DFT results

We ran r²SCAN+rVV10 on Ca$_3$AlP$_3$ [P$\bar{1}$] and found that its hole mass (at 4° from the normal to the ac plane) is 0.34 m_e, its hole mass (at 9° from c) is 1.9 m_e and its hole mass (at 9° from the normal to the bc plane) is 6.5 m_e.
When Ba2ScPuS6 [P21/c] is calculated with r²SCAN+rVV10, the hole mass (at 4° from the normal to the bc plane) is 3.2 m_e, the hole mass (at 4° from c) is 3.5 m_e and the hole mass (along b) is 3.6 m_e.
We ran r²SCAN+U on SrLa2Cr2O7 [I4/mmm] and found that its hole mass (in the ab plane) is 2.3 m_e and its hole mass (along c) is 24 m_e.
When MoI$_3$ [P6$_3$/mcm] is calculated with r²SCAN+U+rVV10, the hole mass (in the ab plane) is 1.2 m_e and the hole mass (along c) is 1.5 m_e.
We ran r²SCAN+rVV10 on CaSn$_2$S$_5$ [Pmmn] and found that its hole mass (along a) is 0.73 m_e, its hole mass (along b) is 1.2 m_e and its hole mass (along c) is 4.1 m_e.
We ran r2SCAN on ZnGa$_2$Se$_2$S$_2$ [C2] and found that its hole mass (along a) is 0.29 m_e, its hole mass (along b) is 1.1 m_e and its hole mass (normal to the ab plane) is 8.6 m_e.
We ran r2SCAN on Rb$_2$KNpO$_4$ [C2/m] and found that its hole mass (along b) is 6.0 m_e.
When BaSeF [C2/m] is calculated with r²SCAN+rVV10, the hole mass (along b) is 0.98 m_e, the hole mass (at 5° from the normal to the bc plane) is 8.9 m_e and the hole mass (at 5° from c) is 34 m_e.